Simulation summary

With r2SCAN, we obtain for an In atom (neighbours O at 2.05, 2.30, 2.33 and 2.35 Å; nearest metal In at 3.22 Å; 2.09 Å from the defect) with the most spin in its sphere at an O vacancy (charge +1; the missing O was bonded to 3 In; nearest metals In at 2.1 Å, In at 2.3 Å, In at 2.4 Å, Ga at 3.6 Å and Zn at 3.7 Å) in InGaZnO4 in a low-density amorphous state at 5.53 g/cm³ (remark: not checked against measurements; a learned potential made the glass; this method's Ga and In couplings were 30 to 70% too small in two measured radicals; the isotropic part lacks core polarization; this form is never the stable one in HSE06) an A_iso(¹¹⁵In) of 5000 MHz, a principal hyperfine parameter Aii of ¹¹⁵In (smallest in magnitude) of 4939 MHz, a middle eigenvalue of the In-115 hyperfine matrix (ordered by magnitude) of 4943 MHz and a ¹¹⁵In hyperfine coupling tensor principal component (largest in magnitude) of 5117 MHz.